At the SevenNet-0+D3(BJ) (machine-learned potential) level, monoclinic Sr2GeO4 (#14) shows a formation energy per atom of -2.66 eV per atom.
At the DFT-PBEsol level, hexagonal AlNiPdHf (#187) (remark: without LO-TO splitting) shows a highest-frequency Γ mode without LO–TO splitting of 344 cm⁻¹.
At the DFT-PBEsol level, TiAuZn2 (P4/mmm) shows a volume of 15.2 Å^3/atom.
According to DFT (LDA), the (100) surface plane of tetragonal NiCo2W (#139) (9.0 Å thin film) (remark: doubtful: it includes the strain energy of another functional's geometry) has a γ_surf of 3.60 J/m2.
At the DFT-PBEsol level, tetragonal CrW2V5 (#139) (remark: without LO-TO splitting) shows a highest-frequency Γ mode without LO–TO splitting of 318 cm⁻¹.
According to DFT (r2SCAN), SrNi2Zn3 (P6/mmm) has a lattice parameter along the a axis of 5.416 Å and a c-axis length of 3.866 Å.
According to DFT-PBEsol, tetragonal Co8Ir (#139) has a bulk modulus B of 239 GPa.
At the DFT-PBEsol level, CoNi5 (P-6m2) shows a min. optical phonon freq. at Γ (imag. as negative) of 72.70 cm⁻¹.